First-principles data

Sr6IrAu2 (Pnnm), 193Ir Mössbauer spectrum by r2SCAN -> Ir Mössbauer shift δ (w.r.t. Ir metal) 2.88 mm/s
triclinic Cu2PO4 (P-1, no. 2) by r2SCAN -> density of states at the Fermi level 0.18 per eV per atom